First-principles data

Crystal	Space group	Case	expt.	Functional	Result
NiCr2O4	Fd-3m	-2.25% uniaxial strain along [001]	-	MACE-MPA-0 (machine-learned potential)	E_strain 2.892 meV per atom; uniaxial stress (tension positive) -3.733 GPa
trigonal scandium yttrium oxide (ScYO3)	P3m1, no. 156	-	ScYO3 (phase not stated): band gap 5.8 eV (film, co-sputtered on Ge)	HSEsol	calculated energy gap 5.40 eV
trigonal gallium aluminum nitride (GaAlN2)	P3m1, no. 156	-	-	DFT-PBEsol	atomic volume 10.9 A^3/atom
cubic ruthenium silicide (RuSi2)	Fm-3m, no. 225	on the lattice of NiSi2	-	DFT-r2SCAN	mean density of states in a window of roughly ±0.2 eV centred on EF 0.582 states/eV per atom; mean Fermi velocity ⟨vF⟩ 6.623 10⁵ m/s